{"compound": "MgGaAlTe2Se2", "space_group": "P1", "method": "r2SCAN+rVV10 and r2SCAN", "remark": "signs depend on the cell's orientation", "piezoelectric strain coefficient (d31) [pC/N]": 1.1, "piezoelectric strain coefficient (d32) [pC/N]": -1.2, "piezoelectric strain coefficient (d33) [pC/N]": 0.0, "piezoelectric strain coefficient (d34) [pC/N]": -2.2, "piezoelectric strain coefficient (d35) [pC/N]": -0.8, "piezoelectric strain coefficient (d36) [pC/N]": 6.8}